When TiPtS4 in P-3m1 is calculated with rev-vdW-DF2, the density of electronic states g(E) within roughly 0.4 eV on either side of the Fermi level is 0.246 states/eV per atom.
We ran SevenNet-l3i5 (machine-learned potential) on a substitutional Pb impurity at the Sn site (Pb_Sn) in Pd9Sn2Bi in P4/mmm (1/4 substitution) and found that its ΔE_sub is 0.90 eV.
When a substitutional As impurity at the Sn site (As_Sn) in Sc4Ru2GaSn in R-3m (1/4 substitution) is calculated with MACE-MPA-0 (machine-learned potential), the ΔE_sub is -0.62 eV.
We ran PBEsol on Cd substituting for In in Mg8Ag2In in Imm2 (1 in 4) and found that its density of electronic states g(E) within roughly 0.4 eV on either side of the Fermi level is 0.324 states/eV per atom.
We ran PBEsol on a (010)-oriented surface of Zr5CN4 in Immm (4.6 Å slab) and found that its E_vac − EF is 2.43 eV.
When the (001) surface of LaPdGe2 in Cmcm (8.8 Å film) is calculated with HISS, the density of electronic states g(E) within roughly 0.2 eV on either side of the Fermi level is 0.314 states/eV per atom.
We ran MS-B86bl on a neutral Pd-on-Hf antisite (Pd_Hf) in HfPd2Au in P4/mmm (32-atom cell, chemical potentials of the pure elements) (remark: doubtful: it includes the strain energy of another functional's geometry) and found that its defect formation enthalpy ΔHf is 1.95 eV.
When a sheet of CuAsSe2 in Pnma (2-layer stack) is calculated with r2SCAN+D3(BJ), the conduction band minimum below the vacuum level is 4.59 eV.